DFT results

When orthorhombic AlGaS2Te (space group Cmc2_1) is calculated with DFT-LDA (remark: doubtful: the cell and its end members may not have kept one structure), the GaAlS3–GaAlTe3 mixing energy (Cmc21 endmembers as reference) is 62.35 meV/atom.